Computed values

Ge$_{6}$Si$_{5}$C$_{3}$ in Cm, neutral C vacancy (next to 1 Ge and 3 Si), 28-atom supercell by GGA-PBEsol => density of states within about 0.4 eV of the Fermi level 0.172 states/eV per atom
FeAlGe in I4mm, As-for-Ge substitution, site fraction 1/9 by mBEEF => density of states within about 0.4 eV of the Fermi level 0.187 states/eV per atom, spin polarisation near the Fermi level 94.82 %, net spin moment of the cell 10 μB, largest spin moment on one atom 1.378 μB
Ir5Sn7 in I4mm, Pt substituting for Ir (9-fold site), 1 in 15 by HSE => density of states within about 0.4 eV of the Fermi level 0.233 states/eV per atom
CuO in P4$_{2}$/mmc, Ge-for-O substitution, 12.5% Ge substitution by vdW-DF3-opt1 => density of states within about 0.4 eV of the Fermi level 0.479 states/eV per atom
Ru$_{3}$CoNi$_{2}$Al$_{6}$ in Amm2 by vdW-DF3-opt2 (remark: doubtful) => density of states within about 0.4 eV of the Fermi level 0.446 states/eV per atom
In4HgTe3 in P2/c, As substituting for Te (site 2 of 3), 1 in 12 by GGA-PBEsol => density of states within about 0.4 eV of the Fermi level 0.375 states/eV per atom
δ-MoN in P6$_{3}$mc, Cr-for-Mo substitution (site 1 of 2), site fraction 1/16 by r²SCAN => density of states within about 0.4 eV of the Fermi level 0.376 states/eV per atom
BaSr$_{2}$Cu in R3m, Ca-for-Sr substitution (site 2 of 2), site fraction 1/14 by HSEsol => density of states within about 0.4 eV of the Fermi level 0.862 states/eV per atom
BaPtPdIn$_{2}$ in P4/nmm, neutral Ba self-interstitial, 30-atom supercell by r²SCAN => density of states within about 0.4 eV of the Fermi level 0.494 states/eV per atom
MgInGa4O8 in F-43m by HSE => density of states within about 0.4 eV of the Fermi level 0.083 states/eV per atom
TiNi$_{3}$Al$_{6}$ in Amm2 by r²SCAN => density of states within about 0.4 eV of the Fermi level 0.470 states/eV per atom
TiAu$_{2}$ in I4/mmm by r²SCAN => density of states within about 0.4 eV of the Fermi level 0.509 states/eV per atom, spin polarisation near the Fermi level 42.89 %, largest spin moment on one atom 0.473 μB